Computed values

Task: estimate the r²SCAN result for the 189Os Mössbauer spectrum of Na2OsO5(O2) (P21).
Answer: Os isomer shift relative to a ¹⁸⁹Ir source -3.22 mm/s